Simulation summary

- Li3AlB2C2 (space group P3m1): DFT (r2SCAN) bulk modulus B0 115 GPa
- YB3O6 (space group P21): DFT (r2SCAN) bulk modulus B0 153 GPa
- RbMnF3 (space group P63/mmc): r²SCAN+U bulk modulus B0 54 GPa [experiment: RbMnF3 (Pm-3m): bulk modulus = 67.5 GPa (single crystal, 300 K, from measured elastic constants, sound velocity)]
- K3PtAuC4 (space group P63mc): DFT (r2SCAN) bulk modulus B0 36 GPa
- ScVRe (space group Imma): DFT (r2SCAN) bulk modulus B0 153 GPa
- VMoB4 (space group P21/m): DFT (r2SCAN) bulk modulus B0 293 GPa
- Na3Cr3Ti2O10 (space group Cm): DFT (r2SCAN) bulk modulus B0 95 GPa
- Li2CuSiO4 (space group I-42m): DFT (r2SCAN) bulk modulus B0 107 GPa
- NbNiB2 (space group Pnma): DFT (r2SCAN) bulk modulus B0 286 GPa
- CdPdCl6 (space group R-3): r²SCAN+rVV10 bulk modulus B0 40 GPa
- K2PdP2 (space group Cmcm): DFT (r2SCAN) bulk modulus B0 26 GPa
- LiYbF4 (space group I41/a): r²SCAN+rVV10 bulk modulus B0 95 GPa
- Nb2CO (space group R-3m): DFT (PBE) bulk modulus B0 234 GPa
- ScNiB4 (space group Cmmm): DFT (r2SCAN) bulk modulus B0 220 GPa
- Lu2CoMnO6 (space group P21/c): r²SCAN+U bulk modulus B0 196 GPa
- Pd3AgSn8 (space group Pm-3m): DFT (r2SCAN) bulk modulus B0 81 GPa